First-principles data

- Zn₂AuMn (I-4m2, No. 119), (100) face, film 6.0 angstroms in thickness: HSE12s density of states within about 0.2 eV of the Fermi level 0.283 states/eV per atom, largest spin moment on one atom 4.696 μB
- AgMg₃Sr₄ (P4/mmm, No. 123), (110) face, film 8.6 angstroms in thickness: hybrid DFT (HSE06) (remark: doubtful: it includes the strain energy of another functional's geometry) surface energy 0.50 J/m2